Task: estimate the LAK on r²SCAN geometries result for R3m InGaZnO4 with 25% of the Zn atoms replaced by Ta (3.1×10²¹ cm⁻³) (non-SOC calculation, crystal with distinct Ga and Zn layers, ordered array of charge-neutral dopants, local symmetry Cs, undoped lattice constants from r2SCAN) (remark: not checked against measurements; another form is close in energy, and other methods may prefer it).
Answer: rigid-band EF − E_CBM of the pure host at equal electron concentration 2.663 eV and Fermi-level density of states N(EF) for the same number of electrons in rigid host bands 5.5e+21 per eV per cm³

Task: estimate the ωB97M-V//r²SCAN+rVV10 result for MoO2Cl2 adsorbate on a bare silicon (100) substrate, p(2×2) buckled-dimer surface (coverage 0.85 per nm², reacted: split into MoO2Cl (on Si) and Cl (on Si), 1 Mo-Cl bond opened) (remark: the same calculation in r2SCAN+rVV10 missed its lab check; other products may be lower).
Answer: energy of reactive adsorption from the gas phase, negative for exothermic adsorption -4.86 eV

Q: What does r²SCAN+rVV10 give for the tetragonal polymorph of Hf0.5Zr0.5O2 (P42/nmc) with germanium replacing 18.8% of the host cations (cell and ions relaxed to zero stress, single Hf13Zr13Ge6O64 SQS cell) (remark: not checked against measurements; the tetragonal cell is distorted, and is tetragonal only on average)?
A: The VRH bulk modulus is 176 GPa and the polycrystalline shear modulus in the Hill approximation is 54 GPa.

Task: estimate the r²SCAN+rVV10 result for atomic S adsorbed on α-cristobalite SiO2(101) with 2.4 OSiMe3 and 2.4 OH per nm² (surface coverage 0.61 /nm²) (remark: distant slab atoms move, so it may depend on the cell's size; one of several forms of this termination; at best metastable, as a reacted form is lower in r2SCAN+rVV10).
Answer: length of the shortest adsorbate-to-surface S-O bond 1.81 angstrom and d_min(H···S) for O-H···S hydrogen bonds donated by the surface 2.16 angstrom